According to DFT-HSE06, tetragonal Pb4SeTe3 (space group P4/mmm) (+3% biaxial (110) strain at constant perpendicular cell length) has a computed Eg of 0.86 eV. At the DFT-HSE06 level, tetragonal PdMoNb (space group P4/nmm) (ε_biax = -2% in the (001) plane) shows a lowest optical-branch frequency at the BZ center (negative for an imaginary mode) of 107.0 cm-1. At the DFT-HSE06 level, Ca2CuO4 (space group I4/mmm) shows an average volume per atom of 11.6 Å3/atom. According to DFT-r2SCAN, orthorhombic V4CoTiHf2Ge4 (space group Amm2) (at p = 15 GPa) has an average volume per atom of 14.3 Å3/atom.